HSE06 gives ordered In0.5Ga0.5AlBAs3 [Pm] an E_mix (ref. InAlBAs3 and GaAlBAs3, both Pm) of 2.407 meV atom⁻¹.